First-principles data

1. CsMgI3 in P6_3/mmc, no. 194: HSE06 hybrid DFT calculated E_gap 4.0 eV; vs measured: band gap = 4.8 eV (CsNiCl3 type, approximate value)
2. RhAuSb4 in P2_1/c, no. 14: HSE06 hybrid DFT calculated E_gap 0.0 eV
3. MnNbVO6 in Pca21: r2SCAN+U calculated E_gap 1.3 eV
4. Na6GaAs3 in P-1, no. 2: r2SCAN meta-GGA calculated E_gap 1.1 eV
5. MgSO4·5H2O in P-1: GW (G0W0 from r2SCAN) calculated E_gap 9.4 eV
6. Y5Sc5Si6 in Amm2, no. 38: r2SCAN meta-GGA calculated E_gap 0.0 eV
7. NaEuPS4 in P2_1/m, no. 11: HSE06 hybrid DFT calculated E_gap 2.1 eV
8. Sr3AsP in C2/c, no. 15: r2SCAN+rVV10 calculated E_gap 1.2 eV
9. RaReF6 in R-3m, no. 166: HSE06 hybrid DFT calculated E_gap 4.1 eV
10. ZrPd15Bi4 in P4/mmm, no. 123: r2SCAN meta-GGA calculated E_gap 0.0 eV
11. La5NiAu2 in Pbam, no. 55: r2SCAN meta-GGA calculated E_gap 0.0 eV
12. AuTi2S4 in Fd-3m: r2SCAN meta-GGA calculated E_gap 0.0 eV